Simulation summary

At the DFT (PBEsol) level, neutral Au_In in Au8CuIn2 (Immm) (33-atom cell, from the pure elements) shows a defect formation enthalpy ΔH_f of 0.6 eV.
According to r2SCAN meta-GGA, neutral N_Ga (site 1 of 3) in Ga3SiCN3 (Pm) (32-atom cell, from the pure elements) has a defect formation enthalpy ΔH_f of 6.9 eV.
According to MS-PBEl, neutral In_Pd in HfPd2In (P4/mmm) (32-atom cell, from the pure elements) (remark: doubtful: it includes the strain energy of another functional's geometry) has a defect formation enthalpy ΔH_f of 1.5 eV.
At the DFT (PBEsol) level, neutral V_Si in SnGeSi2O8 (P2/m) (48-atom cell, from the pure elements) shows a defect formation enthalpy ΔH_f of 13.9 eV.
According to optB88-vdW, neutral V_Bi in Sc4BiSb2 (I-42d) (28-atom cell, from the pure elements) (remark: doubtful: it includes the strain energy of another functional's geometry) has a defect formation enthalpy ΔH_f of 3.0 eV.
According to r2SCAN meta-GGA, neutral S_Br in NaSO2Br (P21/m) (30-atom cell, from the pure elements) (remark: doubtful: it includes the strain energy of another functional's geometry) has a defect formation enthalpy ΔH_f of 1.8 eV.
At the r2SCAN+rVV10 level, neutral Nb_Ge in Nb3Ge2 (P4/mbm) (30-atom cell, Ge-rich) (remark: doubtful: it includes the strain energy of another functional's geometry) shows a defect formation enthalpy ΔH_f of 3.7 eV.
At the DFT (PBEsol) level, neutral V_C in Sc2C (R-3m) (36-atom cell, Sc-rich) shows a defect formation enthalpy ΔH_f of 0.0 eV.
At the HSE06 hybrid DFT level, neutral In_Al in ScInAl (P-6m2) (36-atom cell, from the pure elements) (remark: doubtful: it includes the strain energy of another functional's geometry) shows a defect formation enthalpy ΔH_f of 0.3 eV.
According to r2SCAN meta-GGA, a neutral Sn vacancy (4-fold site) in Au4In3Sn2Sb (P3m1) (30-atom cell, from the pure elements) has a defect formation enthalpy ΔH_f of 0.6 eV.
At the DFT (PBEsol) level, neutral V_Nb in a sheet of InNbO3 (30-atom cell, from the pure elements) shows a defect formation enthalpy ΔH_f of 7.3 eV.
According to mBEEF, neutral V_Ti in TiPtTe4 (P-3m1) (24-atom cell, from the pure elements) (remark: doubtful: it includes the strain energy of another functional's geometry) has a defect formation enthalpy ΔH_f of 3.3 eV.
At the mBEEF level, a neutral V-on-Ti antisite (site 2 of 3) in Ti3VSi2Ge2 (Pmmm) (32-atom cell, from the pure elements) (remark: doubtful: it includes the strain energy of another functional's geometry) shows a defect formation enthalpy ΔH_f of 0.6 eV.
According to PET-OMat-S (machine-learned potential), a neutral H interstitial in Sc5Sn2Sb (I4/mcm) (32-atom cell, from the pure elements) has a defect formation enthalpy ΔH_f of -1.0 eV.
According to DFT-LDA, neutral V_Zn (site 2 of 6) in Zn6S4SeTe (Cm) (36-atom cell, from the pure elements) (remark: doubtful: it includes the strain energy of another functional's geometry) has a defect formation enthalpy ΔH_f of 2.6 eV.
At the r2SCAN meta-GGA level, neutral Ar_i in Sr2Ag3GaAl4 (P-4m2) (30-atom cell, from the pure elements) shows a defect formation enthalpy ΔH_f of 4.1 eV.